Computed values

ordered Ta0.75Nb0.25C (Cmmm), -1% uniaxial strain along [010] by rev-vdW-DF2 -> density of electronic states g(E) within roughly 0.2 eV on either side of the Fermi level 0.324 states/eV per atom, E(ε) − E(0) 2.499 meV atom⁻¹, uniaxial stress (tension positive) -7.707 GPa
MoW2Si6 (I4/mmm) by GGA-PBEsol -> density of electronic states g(E) within roughly 0.2 eV on either side of the Fermi level 0.088 states/eV per atom
Co2MnB2O6 (Pnnm) by PBE+U -> maximum local spin moment 4.620 μ_B
Pb2NbRuO6 (P4/mmm) by GGA-PBE -> minimum optical phonon frequency ω_min at the Γ point (imaginary modes negative) -67.29 cm-1
BiSbGa2Te6, sheet, +3% biaxial strain in its plane by GGA-PBE (remark: doubtful) -> orientationally averaged effective hole mass (harmonic average) 0.539 m_e
Ti2SrBaO6 (Fm-3m), +1.2% biaxial strain in the (110) plane by DFT-LDA -> mean atomic volume 12 Å3/atom
NiSi (P63/mmc) by GGA-PBE -> electronic density of states at the Fermi level N(EF) 0.460 states/eV per atom, Fermi velocity averaged over the Fermi surface 7.213 10⁵ m/s
ordered ZnSe0.5Te0.5 (R3m) by PET-OMat-S+D3(BJ) (machine-learned potential) -> ΔE (vs. P-4m2 phase) 5.69 meV atom⁻¹
Al3SbAs2 (I-4m2) by PET-OMat-S (machine-learned potential) -> shear modulus (VRH average) 34.28 GPa, E_VRH 86.40 GPa, C11 112.6 GPa, C12 23.57 GPa, C13 44.29 GPa, C33 90.57 GPa
Zn2MgO3 (Imm2), -1.6% biaxial strain in the (001) plane by DFT-LDA -> E(ε) − E(0) 1.792 meV atom⁻¹, mean in-plane normal stress in the tension-positive convention -1.614 GPa
2H-NbLiS2, -1.2% uniaxial strain along [11-20] by HSE06 hybrid DFT -> calculated band gap 1.2 eV
AgBiPI (R3m) by PBE+D3(BJ) (remark: doubtful) -> C44 6.89 GPa, Poisson's ratio from the Hill-averaged bulk and shear moduli 0.403, isotropic aggregate VP 2.961 km s⁻¹, transverse sound velocity vt of the polycrystalline aggregate 1.194 km s⁻¹, elastic Debye temperature θD 135.8 K